At the r2SCAN+D3(BJ)-ATM level, the (101) surface of tetragonal V5S4 in I4/m (thickness t = 5.9 Å) shows a surface formation energy of 1.9 J/m2. At the DFT (PBEsol) level, orthorhombic GdNi4Ge in Cmmm shows a bulk elastic modulus of 162 GPa.